Calculated properties

Task: estimate the r2SCAN meta-GGA result for the recoil ejection of H from the surface of (2×1)-reconstructed Si0.5Ge0.5(100) surface with every dimer atom capped by a single H (recoil of the topmost H atom (1 H-Ge bond to the surface) at 50° to the outward normal, random open azimuth, 1.22 nm² supercell at 0 K) (remark: not checked against measurements).
Answer: frozen-atom removal energy (to take neutral H far away with every atom frozen) 3.17 eV

Task: estimate the r2SCAN meta-GGA result for the recoil ejection of Cu from the surface of bare Cu(100) surface (θ_kick = 25° (outward normal = 0°), random open azimuth, outermost Cu held to the surface by 8 Cu-Cu bonds, 1.01 nm² lateral cell, 0 K) (remark: this method missed its lab check on differences between elements' cohesive energies).
Answer: frozen-atom removal energy (to take neutral Cu far away with every atom frozen) 4.54 eV

Q: What does PBEsol on r2SCAN geometries give for the recoil ejection of HfCl3 from the surface of initially bare amorphous HfO2, then modified (added HCl: 5.0 per nm²) (kick along the outward normal to the group HfCl3 as a whole with ligands that it shared with its neighbours, which has 3 Hf-O and 2 Cl-Hf bonds to the surface and whose Hf lies 2.27 Å below the highest atom, 1.19 nm² cell at 0 K) (remark: not checked against measurements; a learned potential made the glass)?
A: The frozen-atom removal energy (to take neutral HfCl3 far away with every atom frozen) is 12.81 eV.